RuSe2 (ruthenium diselenide) (Pa-3) was studied in DFT-PBEsol, where its highest Γ-point phonon frequency of the simulation cell equals 282.9 cm⁻¹.
Within DFT-PBEsol, the (0 1 0) surface of FeB-type titanium monosilicide (Pnma) (5.5 Å thick film) is found to have a work function Φ of 4.20 eV.
Within DFT-HSE06, ordered CdSe0.25S0.5Te0.25 (Pmm2) is found to have a calculated bandgap energy of 1.43 eV.
PtPdSe2S2 (P21/c) was studied in DFT-PBEsol, where its bulk modulus equals 40 GPa.